Task: estimate the r²SCAN result for hexagonal BaAuCu in #187.
Answer: lattice constant a 4.566 Å, lattice constant c 4.393 Å, density 8.329 g/cm³ and mean distance to the nearest neighbour 2.901 Å

Task: estimate the PET-OMat-S (machine-learned potential) result for rhombohedral Li3NbSeTe3 in #160 (remark: without LO-TO splitting).
Answer: top optical phonon 301 cm⁻¹

Task: estimate the r²SCAN result for BaTaO3 in Pm-3m.
Answer: bulk modulus 196 GPa

Q: What does HSE give for tetragonal Ti4CuAg in #123 (remark: doubtful: it includes the strain energy of another functional's geometry)?
A: The energy of formation is -0.07 eV per atom.

Task: estimate the HSE result for La2IrRh in Fm-3m (remark: doubtful: it includes the strain energy of another functional's geometry).
Answer: energy of formation -0.71 eV per atom

Task: estimate the N12 result for tetragonal Pt3RhCu2Al6 in #107 (+2% equibiaxial strain in (001), other strain components zero).
Answer: density of states within about 0.4 eV of the Fermi level 0.353 states/eV per atom, energy relative to the unstrained cell 9.610 meV/atom and mean in-plane stress, positive in tension 6.197 GPa

Q: What does SevenNet-l3i5 (machine-learned potential) give for FeNi2MgN in P4/mmm?
A: The energy of formation is -0.24 eV per atom.

Q: What does PBEsol+U give for tetragonal ZnCd2HgS4 in #111?
A: The volume is 23.2 Å³ per atom.

Q: What does LDA (VWN) give for tetragonal Fe6ZnGe in #123?
A: The net moment is 1.72 μB per atom.

Task: estimate the SOGGA11 result for SbScO3 in R3m.
Answer: elastic Debye temperature 239.1 K

Task: estimate the r²SCAN result for CaNb2Ru3 in P4/mmm.
Answer: resistivity at 300 K 30.6 μΩ cm

Q: What does r²SCAN give for orthorhombic NbWAu8 in #65?
A: The lowest optical phonon at the zone centre (negative if imaginary) is 41.47 cm⁻¹.

Q: What does DFT-LDA give for cubic CaMgAgGa in #216?
A: The density of states within about 0.2 eV of the Fermi level is 0.458 states/eV per atom and the mean Fermi velocity is 7.481 10⁵ m/s.

Task: estimate the DFT-LDA result for NiAsTe in Pmn21 (remark: without LO-TO splitting).
Answer: top optical phonon 250 cm⁻¹

Q: What does MS1 give for orthorhombic Sr2AgAuPd2Si4 in #21?
A: The energy of formation is -0.51 eV per atom.

Task: estimate the r²SCAN+rVV10 result for trigonal CaCo2O6 in #162 (+0.75% uniaxial deformation along [11-20]).
Answer: computed band gap 0.00 eV